Computed values

Calculations on triclinic Ca23InPaW7O48 (P1, no. 1) with r²SCANh yield a net spin moment of 0.00 μB/atom.

With r2SCAN meta-GGA, we obtain for Ta4NbC5 (P-3m1) a net spin moment of 0.00 μB/atom.

Calculations on trigonal NaSrCaNF2 (P3m1, no. 156) with r2SCAN meta-GGA yield a net spin moment of 0.00 μB/atom.

Calculations on tetragonal LiIn2AsTe2 (P-4m2, no. 115) with r²SCAN+rVV10 yield a net spin moment of 0.00 μB/atom.

With r²SCAN+rVV10, we obtain for monoclinic LiTl11Sr12Br24Cl12 (Cm, no. 8) a net spin moment of 0.00 μB/atom.

Calculations on trigonal Sr2(SO4)2·H2O (P3121, no. 152) with r2SCAN meta-GGA yield a net spin moment of 0.00 μB/atom.

Calculations on HgBeTe2 (P42/m) with r²SCAN+rVV10 yield a net spin moment of 0.00 μB/atom.

With r2SCAN meta-GGA, we obtain for rhombohedral ordered CoSn0.0625Si0.9375 (R3, no. 146) a net spin moment of 0.00 μB/atom.

Calculations on orthorhombic Rb6C32Te9 (Pmm2, no. 25) with r²SCAN+rVV10 yield a net spin moment of 0.00 μB/atom.

With r²SCAN+U, we obtain for CoV2O4 (I41/amd) a net spin moment of 0.14 μB/atom. As measured, CoV2O4 (spinel, Fd-3m) has a saturation moment per atom of 0.19 μB (4.2 K).

Calculations on rhombohedral Al3VO6 (R3, no. 146) with r2SCAN meta-GGA yield a net spin moment of 0.00 μB/atom.

With r²SCAN+U, we obtain for orthorhombic Ce5Cu2Th2O16 (Fddd, no. 70) (remark: the magnetic order is undecided) a net spin moment of 0.00 μB/atom.

Calculations on orthorhombic LaY2Si2Te (Pmmn, no. 59) with r2SCAN meta-GGA yield a net spin moment of 0.00 μB/atom.

With r2SCAN meta-GGA, we obtain for tetragonal W4ReB2P (I4/mcm, no. 140) a net spin moment of 0.00 μB/atom.

With r²SCAN+rVV10, we obtain for monoclinic Ba3Si2Te2 (P2/c, no. 13) a net spin moment of 0.00 μB/atom.

With r²SCAN+rVV10, we obtain for rhombohedral (SF6)(F2) (R-3, no. 148) a net spin moment of 0.00 μB/atom.

Calculations on tetragonal KPt2ZnGa2 (P4/nmm, no. 129) with r²SCAN+rVV10 yield a net spin moment of 0.00 μB/atom.

Calculations on monoclinic NaNiSi2O6 (C2/c, no. 15) with r2SCAN meta-GGA yield a net spin moment of 0.00 μB/atom.

With r²SCAN+rVV10, we obtain for monoclinic Sr(HS2)(SH) (P21, no. 4) a net spin moment of 0.00 μB/atom.

Calculations on trigonal Ta2Mo3Ni7P11S2 (P3m1, no. 156) with r2SCAN meta-GGA yield a net spin moment of 0.00 μB/atom.

Calculations on hexagonal Ca2Y2O5 (P63mc, no. 186) with r²SCAN+rVV10 yield a net spin moment of 0.00 μB/atom.

Calculations on monoclinic PtInTe4 (P2/m, no. 10) with r²SCAN+rVV10 yield a net spin moment of 0.00 μB/atom.

Calculations on tetragonal Ir4Ga (I4/mmm, no. 139) with DFT (PBEsol) yield a net spin moment of 0.00 μB/atom.

With r2SCAN meta-GGA, we obtain for orthorhombic LiAgZn14 (Amm2, no. 38) a net spin moment of 0.00 μB/atom.